First-principles data

Q: What does transition-state theory on rev-vdW-DF2//r2SCAN+rVV10 give for the reaction Mo(cht)(CO)3 → Mo(cht)(CO)2* + CO* (Mo(cht)(CO)3 = tricarbonyl(cycloheptatriene)molybdenum) at a full inhibitor layer of 3-hexyne (bound by hexyne → C6H9* + ½ H2; 3.4 per nm²), less one molecule per cell, on W(110) (clean surface) (1.48 nm² supercell, gas pressure 10 Pa) (remark: not checked against measurements; from a constrained structure, not a true saddle; the rate leaves out the wait in a deeper state, so may be far too fast; the top may be a constrained point on the way into the layer; with estimated vibrations)?
A: The log10 of the reaction probability at 250 °C is -6.2.

Task: estimate the optB88-vdW//r2SCAN+rVV10 result for the reaction [C8H18O3P]* + Ru(tmm)(CO)3 → [C8H18O3P]Ru(tmm)(CO)2* + CO (Ru(tmm)(CO)3 = tricarbonyl(trimethylenemethane)ruthenium) at a full inhibitor layer of octylphosphonic acid (bound by OctPO3H2 → PC8H18O3* + ½ H2; 5.7 per nm²), less one molecule per cell, on Ru(0001) (clean surface) (1.57 nm² surface unit cell) (remark: not checked against measurements; from a constrained structure, not a true saddle; the reference layer relaxed to a lower form).
Answer: transition-state level, with the zero of energy at the separated reactants 3.99 eV and barrier height measured from the adsorbed state 4.83 eV

Task: estimate the transition-state theory on rev-vdW-DF2//r2SCAN+rVV10 result for tricarbonyl(trimethylenemethane)ruthenium adsorbed on a full inhibitor layer of benzoic acid (bound by PhCOOH → C7H5O2* + ½ H2; 5.6 per nm²) on bare TiN(100) (1.78 nm² cell, gas at 10 Pa) (remark: not checked against measurements; with estimated vibrations).
Answer: log10 of the fractional coverage of physisorbed or chemisorbed intact molecules in equilibrium with the gas at 250 °C, not counting reactions -11.3

Q: What does rev-vdW-DF2//r2SCAN+rVV10 give for the reaction O-H* + MoCl5 → O-MoCl4* + HCl at a full inhibitor layer of benzoic acid (bound by PhCOOH + OH* → C7H5O2* + H2O; 4.5 per nm²), less one molecule per cell, on a-Al2O3 slab with 7.2 surface OH per nm² (1.11 nm² surface unit cell) (remark: not checked against measurements; one patch of a glass that a learned potential made; other bonds change too; the slab has a lower form)?
A: The adsorbed-product state energy with respect to the isolated reactants is -0.80 eV and the overall energy change of reaction from isolated reactants to isolated products is -0.80 eV.

Q: What does transition-state theory on r2SCAN+rVV10 give for the reaction [C2H3O2]* + Hf(OiPr)4 → OiPr* + [C2H3O2]Hf(OiPr)3* (Hf(OiPr)4 = tetraisopropoxohafnium) at a full inhibitor layer of acetic acid (bound by AcOH → C2H3O2* + ½ H2; 6.7 per nm²), less one molecule per cell, on Cu(111) (clean surface) (1.48 nm² supercell, gas pressure 10 Pa) (remark: not checked against measurements; an unconfirmed saddle; the product can fall back, so it assumes a further step that takes 1 s; with estimated vibrations)?
A: The lg(r_net / s⁻¹) per site, competing pathways excluded, T = 150 °C is -3.4, the lg(r_net / s⁻¹) per site, competing pathways excluded, T = 250 °C is -5.7 and the lg(r_net / s⁻¹) per site, competing pathways excluded, T = 350 °C is -7.3.

Q: What does r2SCAN+rVV10 give for MoO2Cl2 adsorbed on a full inhibitor layer of CF3C2H4SH (bound by CF3C2H4SH → C3H4SF3* + ½ H2; 5.9 per nm²), less one molecule per cell, on Mo(110) (clean surface) (1.54 nm² surface unit cell) (remark: it binds more strongly between the inhibitors; the reference layer relaxed to a lower form)?
A: The shortest distance from the molecule's O to an inhibitor's H is 2.35 Å, the h(Mo) of the precursor above the uppermost heavy atom of the unperturbed layer is 1.1 Å and the Bader net charge of the adsorbate is -0.01 e.

Task: estimate the optB88-vdW//r2SCAN+rVV10 result for the reaction HfCp(NMe2)3 → Hf(C5H5)(NMe2)2* + NMe2* (HfCp(NMe2)3 = (cyclopentadienyl)tris(dimethylamido)hafnium) on amorphous HfO2 bearing 6.7 fluorine atoms per square nanometer (1.19 nm² surface unit cell) (remark: not checked against measurements; one patch of a glass that a learned potential made; the slab has a lower form).
Answer: energy of the adsorbed products relative to the separated reactants, with surface annealing -2.41 eV

Task: estimate the rev-vdW-DF2//r2SCAN+rVV10 result for the reaction RuCp2 → Ru(C5H5)* + C5H5* (opening one of the surface's Si-Si bonds; RuCp2 = bis(cyclopentadienyl)ruthenium) on Si(110) at 1 ML H coverage (one H on every top-layer Si) (1.25 nm² surface unit cell) (remark: r2SCAN+rVV10 missed its lab check on barriers; from a constrained structure, not a true saddle).
Answer: barrier height measured from the adsorbed state 3.22 eV and transition-state level, with the zero of energy at the separated reactants 2.82 eV

Task: estimate the transition-state theory on r2SCAN+rVV10 result for trihydrido(trimethylamine)aluminium adsorbed on a full inhibitor layer of (dimethylamino)trimethylsilane (bound by SiMe3(NMe2) + H* → SiC3H9* + C2H7N; 2.8 per nm²), less one molecule per cell, on amorphous SiO2 with 4.1 OH per nm² (1.45 nm² cell) (remark: not checked against measurements; one patch of a glass that a learned potential made; the slab has a lower form; with estimated vibrations).
Answer: Arrhenius Ea for molecular desorption at 250 °C 0.51 eV, log10 of the attempt frequency for molecular desorption in s⁻¹ at 250 °C 16.4, log10 of the rate constant for non-dissociative desorption in s⁻¹ at 150 °C 10.3, log10 of the rate constant for non-dissociative desorption in s⁻¹ at 250 °C 11.5 and log10 of the rate constant for non-dissociative desorption in s⁻¹ at 350 °C 12.2

Q: What does HSE06-D3(BJ)//r2SCAN+rVV10 give for bis(ethylcyclopentadienyl)ruthenium adsorbed on a full inhibitor layer of bis(dimethylamino)dimethylsilane (bound by SiMe2(NMe2)2 + H* → SiC4H12N* + C2H7N; 2.0 per nm²) on a-MoO3 with 4.1 OH/nm² (Mo native oxide model) (1.46 nm² surface unit cell) (remark: not checked against measurements; one patch of a glass that a learned potential made)?
A: The molecular ΔE_ads (negative for binding) is -0.81 eV.

Q: What does r2SCAN+rVV10 give for tetrakis(dimethylamido)hafnium adsorbed on a full inhibitor layer of (dimethylamino)trimethylsilane (bound by SiMe3(NMe2) + H* → SiC3H9* + C2H7N; 2.3 per nm²), less one molecule per cell, on hydroxylated rutile SnO2(110), with 4.7 terminal OH and 4.7 bridging OH per nm² (1.29 nm² cell) (remark: sensitive to the slab's thickness)?
A: The shortest N–H distance between the molecule and the surface (N in the molecule, H in the surface) is 1.83 Å, the h(Hf) of the precursor above the uppermost heavy atom of the unperturbed layer is 1.4 Å and the Bader net charge of the adsorbate is 0.12 e.

Task: estimate the transition-state theory on HSE06-D3(BJ)//r2SCAN+rVV10 result for H2O adsorbed on a full inhibitor layer of trimethoxy(propyl)silane (bound by Si(nPr)(OMe)3 + H* → SiC5H13O2* + CH4O; 2.0 per nm²) on amorphous WO3 with 4.1 OH per nm² (a model of tungsten's native oxide) (1.46 nm² cell, gas at 10 Pa) (remark: r2SCAN+rVV10 missed its lab check on layers' densities and losses; one patch of a glass that a learned potential made).
Answer: log10 of the fractional coverage of physisorbed or chemisorbed intact molecules in equilibrium with the gas at 250 °C, not counting reactions -8.4

Task: estimate the transition-state theory on rev-vdW-DF2//r2SCAN+rVV10 result for the reaction [C2H3O2]* + MoO2Cl2 → Cl* + [C2H3O2]MoO2Cl* at a full inhibitor layer of acetic acid (bound by AcOH → C2H3O2* + ½ H2; 5.2 per nm²) on bare cubic TaN(100), distorted (1.54 nm² cell, gas at 10 Pa) (remark: not checked against measurements; an unconfirmed saddle; the adsorbed precursor is ionized, so this holds only at about one per cell; the ideal slab's distortion is peculiar to this cell; with estimated vibrations).
Answer: Ea(from adsorbed state, 400 °C) in the Arrhenius rate law 1.35 eV, base-10 logarithm of the unimolecular rate constant from the adsorbed state in s⁻¹ at 400 °C 0.6 and log10 of the forward turnover frequency in s⁻¹ at 400 °C, neglecting the reverse reaction -6.4

Task: estimate the rev-vdW-DF2//r2SCAN+rVV10 result for the reaction Ru(tmm)(CO)3 → Ru(tmm)(CO)2* + CO (Ru(tmm)(CO)3 = tricarbonyl(trimethylenemethane)ruthenium) at a full inhibitor layer of 3-hexyne (bound by hexyne + H* → C6H11*; 2.8 per nm²) on (0001) surface of wurtzite CoO bearing 5.7 bridging OH groups per square nanometre, representing cobalt native oxide (1.40 nm² surface unit cell) (remark: not checked against measurements; from a constrained structure, not a true saddle; this method nearly closes the oxide's gap).
Answer: transition-state level, with the zero of energy at the separated reactants 3.91 eV, barrier height measured from the adsorbed state 4.22 eV and change in transition-state energy due to the inhibitor (inhibited − uninhibited, most favorable site on each) 3.00 eV

Q: What does transition-state theory on optB88-vdW//r2SCAN+rVV10 give for the reaction O-H* + SiMe3(NMe2) → O-SiMe3* + HNMe2 (SiMe3(NMe2) = (dimethylamino)trimethylsilane) on amorphous Ta2O5 with 4.7 OH per nm² (1.27 nm² cell, gas at 10 Pa) (remark: not checked against measurements; one patch of a glass that a learned potential made; the slab has a lower form)?
A: The Ea for desorption of the gaseous product (Arrhenius, 250 °C) is 0.44 eV.

Task: estimate the transition-state theory on optB88-vdW//r2SCAN+rVV10 (no better than guessing on published processes) result for the initial uptake of Hf(NO3)4 with no inhibitor on wurtzite CoO(0001) with 5.7 bridging OH per nm² (a model of cobalt's native oxide) versus amorphous SiO2 with 4.1 OH per nm² (precursor at 10 Pa) (remark: r2SCAN+rVV10 missed its lab check on sticking probabilities; first steps on ideal surfaces, not a film's selectivity; one patch of a glass that a learned potential made; the slab has a lower form; this approach missed its lab check on selectivity; this method nearly closes the oxide's gap; uptake on oxidised Co may be too high).
Answer: decades of uptake selectivity, oxidised Co over SiO2, at 250 °C 2.4 and decades of uptake selectivity, oxidised Co over SiO2, at 350 °C 3.0

Task: estimate the r2SCAN+rVV10 result for the reaction Ru(EtCp)* + H2 → RuH(EtCp)* + H* (with that H on an atom that held the fragment) on β-Si3N4(0001) with 6.0 OH and 6.0 NH per nm², carrying the product of O-H* + Ru(EtCp)(dmpd) → O-Ru(EtCp)* + Hdmpd (1.50 nm² surface unit cell) (remark: the reference surface relaxed to a lower form; the slab has a lower form).
Answer: H–O separation at the saddle point for the bond that forms 1.28 Å, Ru–H separation at the saddle point for the bond that forms 1.72 Å, H-H distance at the transition state, for a bond that the reaction breaks 1.10 Å, lower bound on the magnitude of the imaginary vibrational frequency at the transition state 1152 cm⁻¹ and zero-point correction to the TS energy referenced to the separated reactants 0.10 eV

Task: estimate the transition-state theory on rev-vdW-DF2//r2SCAN+rVV10 result for the reaction Hf(NMe2)4 → C8H23HfN4* + H* (by C-H scission; Hf(NMe2)4 = tetrakis(dimethylamido)hafnium) at a full inhibitor layer of butanethiol (bound by BuSH → C4H9S* + H*; 4.4 per nm²) on NiSi(010) (bare, space group Pnma, shortest axis b) (1.13 nm² supercell, gas pressure 10 Pa) (remark: not checked against measurements; a product has no bond to the surface, and might desorb; assumes that the H is carried off; crowded by its periodic images; the slab has a lower form; with estimated vibrations).
Answer: lg(r_net / s⁻¹) per site, competing pathways excluded, T = 150 °C -32.6, lg(r_net / s⁻¹) per site, competing pathways excluded, T = 250 °C -28.0 and lg(r_net / s⁻¹) per site, competing pathways excluded, T = 350 °C -24.8